{"compound": "Y2ScInN4", "space_group": "R3m", "method": "PET-MAD-S 1.6+D3(BJ) (machine-learned potential)", "formation energy per atom [eV atom⁻¹]": -1.59}